Simulation summary

Crystal	Symmetry	Theory	Result
Cu₃OF₅	P1̄, #2	r2SCAN meta-GGA	elastic constant (C11) 112 GPa; elastic constant (C12) 71.6 GPa; elastic constant (C13) 79.2 GPa; elastic constant (C22) 114 GPa; elastic constant (C23) 69.1 GPa; elastic constant (C33) 176 GPa
FePt₁₂Zn₃	P4/mmm, #123	r2SCAN meta-GGA	elastic constant (C11) 314 GPa; elastic constant (C12) 197 GPa; elastic constant (C13) 203 GPa; elastic constant (C33) 310 GPa; elastic constant (C44) 103 GPa; elastic constant (C66) 102 GPa
La₅Cu₃	P4/mmm, #123	r2SCAN meta-GGA	elastic constant (C11) 74.1 GPa; elastic constant (C12) 29.7 GPa; elastic constant (C13) 26.8 GPa; elastic constant (C33) 59.6 GPa; elastic constant (C44) 22.4 GPa; elastic constant (C66) 17.6 GPa
Y₄RhAg₃	P4/mmm, #123	r2SCAN meta-GGA	elastic constant (C11) 120 GPa; elastic constant (C12) 61.3 GPa; elastic constant (C13) 63.1 GPa; elastic constant (C33) 110 GPa; elastic constant (C44) 29.6 GPa; elastic constant (C66) 31.7 GPa
C₆H₇N₂NaO₆	P1̄, #2	r2SCAN+rVV10	elastic constant (C45) 0.0 GPa; elastic constant (C46) 1.1 GPa; elastic constant (C56) -2.3 GPa
MnSnO₄	Cmmm, #65	r2SCAN+U	elastic constant (C11) 489 GPa; elastic constant (C12) 22.6 GPa; elastic constant (C13) 169 GPa; elastic constant (C22) 434 GPa; elastic constant (C23) 124 GPa; elastic constant (C33) 460 GPa
C13H22O	P21	r2SCAN+rVV10	elastic constant (C46) -0.4 GPa
C₆H₈O₆	P2₁, #4	r2SCAN+rVV10	elastic constant (C46) -3.5 GPa
CuAgAl2	Cmcm	r2SCAN meta-GGA	elastic constant (C44) 17.9 GPa; elastic constant (C55) 47.8 GPa; elastic constant (C66) 12.6 GPa
V₄Si₄O₁₃	P1̄, #2	r2SCAN+U	elastic constant (C45) 1.5 GPa; elastic constant (C46) 6.2 GPa; elastic constant (C56) -3.0 GPa
Co₄CuGa₅	P4/mmm, #123	r2SCAN meta-GGA	elastic constant (C11) 228 GPa; elastic constant (C12) 140 GPa; elastic constant (C13) 138 GPa; elastic constant (C33) 233 GPa; elastic constant (C44) 103 GPa; elastic constant (C66) 106 GPa
ScHfPd4Si2	Amm2	r2SCAN meta-GGA	elastic constant (C44) 80.5 GPa; elastic constant (C55) 61.9 GPa; elastic constant (C66) 92.6 GPa
ZrTi₂GaN	P4/mmm, #123	r2SCAN meta-GGA	elastic constant (C11) 287 GPa; elastic constant (C12) 142 GPa; elastic constant (C13) 69.3 GPa; elastic constant (C33) 318 GPa; elastic constant (C44) 45.8 GPa; elastic constant (C66) 103 GPa
Y₃Ni₂RhIn₃	P6̄2m, #189	r2SCAN meta-GGA	elastic constant (C11) 127 GPa; elastic constant (C12) 84.8 GPa; elastic constant (C13) 85.7 GPa; elastic constant (C33) 101 GPa; elastic constant (C44) 46.5 GPa
PdRhIrS₄	Imma, #74	r2SCAN meta-GGA	elastic constant (C44) 33.0 GPa; elastic constant (C55) 34.0 GPa; elastic constant (C66) 23.7 GPa
B2 ScIr	Pm3̄m, #221	r2SCAN meta-GGA	elastic constant (C11) 280 GPa; elastic constant (C12) 132 GPa; elastic constant (C44) 91.4 GPa
C₁₆H₂₈Cl₂N₄PdS₂	P1̄, #2	r2SCAN+rVV10	elastic constant (C45) -1.6 GPa; elastic constant (C46) -1.6 GPa; elastic constant (C56) 1.3 GPa
SmMoO₄F	P2₁/c, #14	r2SCAN meta-GGA	elastic constant (C11) 130 GPa; elastic constant (C12) 66.3 GPa; elastic constant (C13) 60.4 GPa; elastic constant (C22) 134 GPa; elastic constant (C23) 51.9 GPa; elastic constant (C33) 147 GPa
Y₂Cu₃ZnAl₄	P4̄m2, #115	r2SCAN meta-GGA	elastic constant (C11) 172 GPa; elastic constant (C12) 42.6 GPa; elastic constant (C13) 77.7 GPa; elastic constant (C33) 136 GPa; elastic constant (C44) 49.5 GPa; elastic constant (C66) 49.1 GPa
BaGaSb	P3m1	r2SCAN+rVV10	elastic constant (C11) 71.7 GPa; elastic constant (C12) 21.0 GPa; elastic constant (C13) 29.3 GPa; elastic constant (C33) 55.3 GPa; elastic constant (C44) 34.3 GPa; elastic constant (C14) -16.1 GPa
Pb₃ZrTi₂O₉	Cm, #8	r2SCAN meta-GGA	elastic constant (C11) 119 GPa; elastic constant (C12) 66.4 GPa; elastic constant (C13) 65.4 GPa; elastic constant (C22) 250 GPa; elastic constant (C23) 77.7 GPa; elastic constant (C33) 229 GPa
ordered PtSe₀.₂₅S₀.₇₅	P4̄m2, #115	r2SCAN meta-GGA	elastic constant (C11) 202 GPa; elastic constant (C12) 55.3 GPa; elastic constant (C13) 122 GPa; elastic constant (C33) 309 GPa; elastic constant (C44) 25.7 GPa; elastic constant (C66) 10.9 GPa
Zr2TiSn	P4/mmm	r2SCAN meta-GGA	elastic constant (C11) 124 GPa; elastic constant (C12) 86.4 GPa; elastic constant (C13) 88.9 GPa; elastic constant (C33) 116 GPa; elastic constant (C44) 80.1 GPa; elastic constant (C66) 48.6 GPa
Nb₂S₉	P1̄, #2	r2SCAN+rVV10	elastic constant (C11) 46.1 GPa; elastic constant (C12) 16.2 GPa; elastic constant (C13) 16.6 GPa; elastic constant (C22) 35.5 GPa; elastic constant (C23) 23.7 GPa; elastic constant (C33) 38.5 GPa
BaAg₄Ga₂	Cmmm, #65	r2SCAN meta-GGA	elastic constant (C44) 32.5 GPa; elastic constant (C55) 10.6 GPa; elastic constant (C66) 40.7 GPa
BaZnIn	C2/m, #12	r2SCAN meta-GGA	elastic constant (C44) 17.5 GPa; elastic constant (C55) 11.9 GPa; elastic constant (C66) 16.3 GPa; elastic constant (C15) -3.8 GPa; elastic constant (C25) 3.4 GPa; elastic constant (C35) -14.4 GPa
Y₂RhIrSi₂	Pmc2₁, #26	r2SCAN meta-GGA	elastic constant (C11) 250 GPa; elastic constant (C12) 119 GPa; elastic constant (C13) 76.2 GPa; elastic constant (C22) 176 GPa; elastic constant (C23) 105 GPa; elastic constant (C33) 247 GPa
AgZn₃Ga	Cmcm, #63	r2SCAN meta-GGA	elastic constant (C44) 39.6 GPa; elastic constant (C55) 29.7 GPa; elastic constant (C66) 55.0 GPa
MgZrRuSn	F4̄3m, #216	r2SCAN meta-GGA	elastic constant (C11) 167 GPa; elastic constant (C12) 123 GPa; elastic constant (C44) 85.6 GPa
Ca2Ni3	Cmce	r2SCAN meta-GGA	elastic constant (C11) 127 GPa; elastic constant (C12) 52.0 GPa; elastic constant (C13) 66.3 GPa; elastic constant (C22) 102 GPa; elastic constant (C23) 51.3 GPa; elastic constant (C33) 121 GPa
Zr₄AuSnC₂	P6̄m2, #187	r2SCAN meta-GGA	elastic constant (C11) 242 GPa; elastic constant (C12) 97.2 GPa; elastic constant (C13) 94.9 GPa; elastic constant (C33) 250 GPa; elastic constant (C44) 42.4 GPa
Sc₃Ir₃Ge₂Si	P6̄2m, #189	r2SCAN meta-GGA	elastic constant (C11) 337 GPa; elastic constant (C12) 116 GPa; elastic constant (C13) 110 GPa; elastic constant (C33) 279 GPa; elastic constant (C44) 103 GPa